compound & case & method & remark & result \\
\hline
ethanethiol adsorbed on clean InP(110) & intact molecule, surface coverage 0.68 nm^-2 & r²SCAN+rVV10 & - & shortest S_ads–In_surf bond distance 2.73 Å; largest change in d(S–H) from the free to the adsorbed molecule 0.011 Å \\
amorphous Al2O3 with 7.2 OH per nm² & MoOCl4 adsorbed on a full inhibitor layer of aniline (bound by aniline + OH* → C6H6N* + H2O; 4.5 per nm²), less one molecule per cell,, 1.11 nm² cell & r²SCAN+rVV10 & one patch of a glass that a learned potential made; the slab has a lower form & d$_{min}$(O_molecule–H_inhibitor) 2.02 Å; shortest chlorine–aluminum distance, from the molecule to the surface 2.40 Å; Mo height of the precursor above the pristine layer's top heavy atom -0.8 Å; net Bader charge of the adsorbed molecule -0.86 e \\